Calculated properties

bare Cu(100) slab, tetrakis(dimethylamido)hafnium adsorbed on a full inhibitor layer of butanethiol (bound by BuSH → C4H9S* + ½ H2; 5.9 per nm²), in-plane cell area 1.01 nm² | r²SCAN+rVV10 | shortest distance from the molecule's Hf to an inhibitor's H 3.29 Å | height of the precursor's Hf above the undisturbed layer's top heavy atom 3.7 Å | net Bader charge of the adsorbed molecule 0.02 e
Mo(110) + (2×1)-O(3-fold hollow) at θ = 1/2, tetrakis(dimethylamido)hafnium adsorbed on a full inhibitor layer of butanethiol (bound by BuSH → C4H9S* + ½ H2; 5.0 per nm²), less one molecule per cell,, in-plane cell area 1.82 nm² | r²SCAN+rVV10 (remark: the reference layer relaxed to a lower form) | shortest distance from the molecule's Hf to an inhibitor's H 3.40 Å | height of the precursor's Hf above the undisturbed layer's top heavy atom 1.9 Å | net Bader charge of the adsorbed molecule 0.02 e
OH-terminated monoclinic HfO2(-111) (2.3 terminal and 2.3 bridging OH nm⁻²), tetrakis(dimethylamido)hafnium adsorbed on a full inhibitor layer of aniline (bound by aniline + OH* → C6H6N* + H2O; 4.6 per nm²), in-plane cell area 1.31 nm² | r²SCAN+rVV10 | shortest distance from the molecule's Hf to an inhibitor's H 3.01 Å | height of the precursor's Hf above the undisturbed layer's top heavy atom 3.7 Å | net Bader charge of the adsorbed molecule 0.01 e